{"formula": "H-terminated Si(100)-(2×1) (one H per dimer atom)", "case": "etch step (*Si)2(*SiH)CF + HF(g) → (*Si)2CHF + *SiHF (HF breaking the C-Si dimer bond; C in place of the reacting Si atom), computational cell spanning 1.18 nm² in the surface plane", "xc": "rev-vdW-DF2//r2SCAN+rVV10", "remark": "r2SCAN+rVV10 missed its lab check on barriers", "activation energy from the adsorbed state [eV]": 1.54, "transition-state energy minus the sum of the isolated reactant energies [eV]": 1.26, "E_a,rev [eV]": 3.27}
{"formula": "amorphous SiO2 with 4.1 OH per nm²", "case": "etch step (*O)SiF3 + HF(g) → *OH + SiF4(g) (HF breaking the last Si-O back bond; once the site has reacted with 1 HF), at a site where one Si atom starts bonded to F at 1.56, F at 1.57, F at 1.57, O at 1.59 Å, 1.45 nm² cell", "xc": "HSE06-D3(BJ)//r2SCAN+rVV10", "remark": "r2SCAN+rVV10 missed its lab check on barriers; one patch of a glass that a learned potential made; one site of one small amorphous model; the saddle covers only part of the step; the surface is metastable, as it has a lower form", "activation energy from the adsorbed state [eV]": 1.54, "relative energy of the transition state, with the separated reactants as zero [eV]": 0.82, "reverse activation barrier relative to the adsorbed products [eV]": 1.12}
{"formula": "adsorbate-free Si₀.₅Ge₀.₅(001)-(2×1) with its in-plane lattice constrained to that of Si (−2.0%)", "case": "reaction SiH2Cl2(g) → SiHCl2* + H* (dissociative adsorption; SiHCl2 goes to the Si atom and H to the Ge atom) at the two atoms of one dimer (bare Si and bare Ge), cell cross-section 2.36 nm² parallel to the surface", "xc": "RPBE//r2SCAN+rVV10", "remark": "r2SCAN+rVV10 missed its lab check on barriers; one random arrangement of the alloy", "activation energy from the adsorbed state [eV]": 0.50, "ΔE‡ measured from the infinitely separated reactants [eV]": 0.62, "E_a,rev [eV]": 1.82, "overall reaction barrier, maximum energy rise from any state to a subsequent state [eV]": 0.62}
{"formula": "β-Si3N4(0001) with 6.0 NH2 and 6.0 NH per nm²", "case": "etch step (*N)2(*NH)Si(SH) + HF(g) + H2O(g) → (*N)2(*NH)SiF + H2O(g) + H2S(g) (HF replacing SH, with H2O as the proton's relay), 1.50 nm² cell", "xc": "HSE06-D3(BJ)//r2SCAN+rVV10", "remark": "r2SCAN+rVV10 missed its lab check on barriers; a barrierless path may exist; a higher saddle may lie on the way; a lower adsorbed state, with the proton already passed, may exist", "activation energy from the adsorbed state [eV]": 1.83}